DFT results

* silyl-transfer reaction MoCl5 + SiH2Cl2 → Mo(SiHCl2)Cl4 + HCl in the gas phase: ωB97M-V//ωB97X-D3(BJ) (ωB97X-V for some structures) Eckart tunnelling correction κ for the highest-energy TS at 100 °C 1.3, Eckart tunnelling correction κ for the highest-energy TS at 200 °C 1.2, Eckart tunnelling correction κ for the highest-energy TS at 300 °C 1.1, Eckart tunnelling correction κ for the highest-energy TS at 400 °C 1.1
* gas-phase ligand exchange via proton transfer TiI4 + CH3CH(CH3)OH → Ti(CH3CH(CH3)O)I3 + HI: ωB97M-V//ωB97X-D3(BJ) Eckart tunnelling correction κ for the highest-energy TS at 100 °C 1.7, Eckart tunnelling correction κ for the highest-energy TS at 200 °C 1.4, Eckart tunnelling correction κ for the highest-energy TS at 300 °C 1.3, Eckart tunnelling correction κ for the highest-energy TS at 400 °C 1.2
* formation of MoO(NH2)(OH)I2 from MoO2I2 and NH3 via gas-phase addition: ωB97M-V//ωB97X-D3(BJ) Eckart tunnelling correction κ for the highest-energy TS at 100 °C 2.6, Eckart tunnelling correction κ for the highest-energy TS at 200 °C 1.7, Eckart tunnelling correction κ for the highest-energy TS at 300 °C 1.5, Eckart tunnelling correction κ for the highest-energy TS at 400 °C 1.3
* gas-phase conversion of Rh(CH2CHCH2)3 to Rh(CH2CHCH2)2I via protonolysis by HI with release of CH3CHCH2: ωB97M-V//ωB97X-D3(BJ) Eckart tunnelling correction κ for the highest-energy TS at 100 °C 2.3, Eckart tunnelling correction κ for the highest-energy TS at 200 °C 1.6, Eckart tunnelling correction κ for the highest-energy TS at 300 °C 1.4, Eckart tunnelling correction κ for the highest-energy TS at 400 °C 1.3
* gas-phase reaction HfI4 + cyclo[NHSiH2NHSiH2] → Hf(cyclo[NSiH2NHSiH2])I3 + HI, second reactant: a molecular model of a silazane ring of two Si; surface modeled: silicon nitride: ωB97M-V//ωB97X-D3(BJ) Eckart tunnelling correction κ for the highest-energy TS at 100 °C 1.1, Eckart tunnelling correction κ for the highest-energy TS at 200 °C 1, Eckart tunnelling correction κ for the highest-energy TS at 300 °C 1, Eckart tunnelling correction κ for the highest-energy TS at 400 °C 1
* vapor-phase oxidative addition (OA) step Pt(CH2CHCH2)2 + Si2H6 → Pt(CH2CHCH2)2(SiH3)2: ωB97M-V//ωB97X-D3(BJ) Eckart tunnelling correction κ for the highest-energy TS at 100 °C 1, Eckart tunnelling correction κ for the highest-energy TS at 200 °C 1, Eckart tunnelling correction κ for the highest-energy TS at 300 °C 1, Eckart tunnelling correction κ for the highest-energy TS at 400 °C 1
* Rh(CH2CHCH2)3 + BH3 → RhH(CH2CHCH2)2 + BH2CH2CHCH2 (gas-phase ligand exchange): ωB97M-V//ωB97X-D3(BJ) Eckart tunnelling correction κ for the highest-energy TS at 100 °C 1, Eckart tunnelling correction κ for the highest-energy TS at 200 °C 1, Eckart tunnelling correction κ for the highest-energy TS at 300 °C 1, Eckart tunnelling correction κ for the highest-energy TS at 400 °C 1
* the gas-phase reaction CoCp(CO) + Si(OH)(NH2)3 → CoH(OSi(NH2)3)Cp(CO), second reactant: a molecular model of a silanol on nitride; surface modeled: silicon nitride: ωB97M-V//ωB97X-D3(BJ) Eckart tunnelling correction κ at 100 °C for the highest transition state in the singlet channel 2.7, Eckart tunnelling correction κ at 200 °C for the highest transition state in the singlet channel 1.8, Eckart tunnelling correction κ at 300 °C for the highest transition state in the singlet channel 1.5, Eckart tunnelling correction κ at 400 °C for the highest transition state in the singlet channel 1.3
* the gas-phase ligand exchange PtCl2(CO)2 + Al(CH3)3 → Pt(CH3)Cl(CO)2 + Al(CH3)2Cl: ωB97M-V//ωB97X-D3(BJ) Eckart tunnelling correction κ for the highest-energy TS at 100 °C 1, Eckart tunnelling correction κ for the highest-energy TS at 200 °C 1, Eckart tunnelling correction κ for the highest-energy TS at 300 °C 1, Eckart tunnelling correction κ for the highest-energy TS at 400 °C 1
* the gas-phase insertion SiBr4 + SiCl2 → SiBr3SiBrCl2: ωB97M-V//ωB97X-D3(BJ) Eckart tunnelling correction κ for the highest-energy TS at 100 °C 1, Eckart tunnelling correction κ for the highest-energy TS at 200 °C 1, Eckart tunnelling correction κ for the highest-energy TS at 300 °C 1, Eckart tunnelling correction κ for the highest-energy TS at 400 °C 1
* gas-phase ligand exchange MoH2Cp2 + SiH3N(CH3)2 → MoH(N(CH3)2)Cp2 + SiH4: ωB97M-V//ωB97X-D3(BJ) Eckart tunnelling correction κ for the highest-energy TS at 100 °C 1.2, Eckart tunnelling correction κ for the highest-energy TS at 200 °C 1.1, Eckart tunnelling correction κ for the highest-energy TS at 300 °C 1.1, Eckart tunnelling correction κ for the highest-energy TS at 400 °C 1.1
* the gas-phase ligand exchange Ni(CH2CHCH2)Cp + AlH3 → NiH(CH2CHCH2) + AlH2Cp: ωB97M-V//ωB97X-D3(BJ) Eckart tunnelling correction κ for the highest-energy TS at 100 °C 1, Eckart tunnelling correction κ for the highest-energy TS at 200 °C 1, Eckart tunnelling correction κ for the highest-energy TS at 300 °C 1, Eckart tunnelling correction κ for the highest-energy TS at 400 °C 1
* gas-phase reaction Al(CH3)3 + Si(NH2)4 → Al(NHSi(NH2)3)(CH3)2 + CH4, second reactant: a molecular model of an amino group; surface modeled: silicon nitride: ωB97M-V//ωB97X-D3(BJ) Eckart tunnelling correction κ for the highest-energy TS at 100 °C 3.3, Eckart tunnelling correction κ for the highest-energy TS at 200 °C 2.1, Eckart tunnelling correction κ for the highest-energy TS at 300 °C 1.7, Eckart tunnelling correction κ for the highest-energy TS at 400 °C 1.5
* gas-phase conversion of SiHCl3 to SiHCl2OCH(CH3)2 via protonolysis by CH3CH(CH3)OH with release of HCl: ωB97M-V//ωB97X-D3(BJ) Eckart tunnelling correction κ for the highest-energy TS at 100 °C 1, Eckart tunnelling correction κ for the highest-energy TS at 200 °C 1, Eckart tunnelling correction κ for the highest-energy TS at 300 °C 1, Eckart tunnelling correction κ for the highest-energy TS at 400 °C 1
* silyl-transfer reaction AlCl3 + Si2H6 → Al(SiH3)Cl2 + SiH3Cl in the gas phase: ωB97M-V//ωB97X-D3(BJ) Eckart tunnelling correction κ for the highest-energy TS at 100 °C 1.1, Eckart tunnelling correction κ for the highest-energy TS at 200 °C 1, Eckart tunnelling correction κ for the highest-energy TS at 300 °C 1, Eckart tunnelling correction κ for the highest-energy TS at 400 °C 1
* gas-phase reaction SiCl3(CH2CH2CH3) + Si(NH2)4 → SiCl2(NH2)(CH2CH2CH3) + SiCl(NH2)3, second reactant: a molecular model of an amino group; surface modeled: silicon nitride: ωB97M-V//ωB97X-D3(BJ) Eckart tunnelling correction κ for the highest-energy TS at 100 °C 1, Eckart tunnelling correction κ for the highest-energy TS at 200 °C 1, Eckart tunnelling correction κ for the highest-energy TS at 300 °C 1, Eckart tunnelling correction κ for the highest-energy TS at 400 °C 1
* gas-phase reaction HN(CH3)2 + SiH(OSiH3)3 → H2 + Si(OSiH3)3(N(CH3)2), second reactant: a molecular model of a hydride; surface modeled: silica: ωB97M-V//ωB97X-D3(BJ) Eckart tunnelling correction κ for the highest-energy TS at 100 °C 1.5, Eckart tunnelling correction κ for the highest-energy TS at 200 °C 1.3, Eckart tunnelling correction κ for the highest-energy TS at 300 °C 1.2, Eckart tunnelling correction κ for the highest-energy TS at 400 °C 1.1
* SiH2Cl2 + SiH2I2 → SiHCl2I + SiH3I (gas-phase ligand exchange): ωB97M-V//ωB97X-D3(BJ) Eckart tunnelling correction κ for the highest-energy TS at 100 °C 1, Eckart tunnelling correction κ for the highest-energy TS at 200 °C 1, Eckart tunnelling correction κ for the highest-energy TS at 300 °C 1, Eckart tunnelling correction κ for the highest-energy TS at 400 °C 1
* the gas-phase reaction MoOCl4 + SiF(OSiH3)3 → MoOCl3F + SiCl(OSiH3)3, second reactant: a molecular model of a fluoride; surface modeled: silica: ωB97M-V//ωB97X-D3(BJ) Eckart tunnelling correction κ for the highest-energy TS at 100 °C 1, Eckart tunnelling correction κ for the highest-energy TS at 200 °C 1, Eckart tunnelling correction κ for the highest-energy TS at 300 °C 1, Eckart tunnelling correction κ for the highest-energy TS at 400 °C 1
* silyl-transfer reaction WOCl4 + SiH2Cl2 → WO(SiHCl2)Cl3 + HCl in the gas phase: ωB97M-V//ωB97X-D3(BJ) (ωB97X-V for some structures) Eckart tunnelling correction κ for the highest-energy TS at 100 °C 1.9, Eckart tunnelling correction κ for the highest-energy TS at 200 °C 1.5, Eckart tunnelling correction κ for the highest-energy TS at 300 °C 1.3, Eckart tunnelling correction κ for the highest-energy TS at 400 °C 1.2
* vapor-phase oxidative addition (OA) step Pt(CH3)2(CO) + HCl → PtH(CH3)2Cl(CO): ωB97M-V//ωB97X-D3(BJ) Eckart tunnelling correction κ for the highest-energy TS at 100 °C 1.1, Eckart tunnelling correction κ for the highest-energy TS at 200 °C 1.1, Eckart tunnelling correction κ for the highest-energy TS at 300 °C 1, Eckart tunnelling correction κ for the highest-energy TS at 400 °C 1
* gas-phase reaction MoO2Br2 + Si(OOH)(OSiH3)3 → MoO(OOSi(OSiH3)3)(OH)Br2, second reactant: a molecular model of a hydroperoxide; surface modeled: silica: ωB97M-V//ωB97X-D3(BJ) (remark: another of the model's groups binds in the highest saddle, which may lie too low) Eckart tunnelling correction κ for the highest-energy TS at 100 °C 3.3, Eckart tunnelling correction κ for the highest-energy TS at 200 °C 2, Eckart tunnelling correction κ for the highest-energy TS at 300 °C 1.6, Eckart tunnelling correction κ for the highest-energy TS at 400 °C 1.4
* gas-phase reaction Si(CH3)3(N(CH3)2) + Si(NH2)(OSiH3)3 → Si(CH3)3(NH2) + Si(OSiH3)3(N(CH3)2), second reactant: a molecular model of an amino group on oxide; surface modeled: silicon oxynitride: ωB97M-V//ωB97X-D3(BJ) Eckart tunnelling correction κ for the highest-energy TS at 100 °C 1, Eckart tunnelling correction κ for the highest-energy TS at 200 °C 1, Eckart tunnelling correction κ for the highest-energy TS at 300 °C 1, Eckart tunnelling correction κ for the highest-energy TS at 400 °C 1
* AlH(CH3)2 + Zn(C2H5)2 → AlH(C2H5)(CH3) + Zn(C2H5)(CH3) (gas-phase ligand exchange): ωB97M-V//ωB97X-D3(BJ) Eckart tunnelling correction κ for the highest-energy TS at 100 °C 1, Eckart tunnelling correction κ for the highest-energy TS at 200 °C 1, Eckart tunnelling correction κ for the highest-energy TS at 300 °C 1, Eckart tunnelling correction κ for the highest-energy TS at 400 °C 1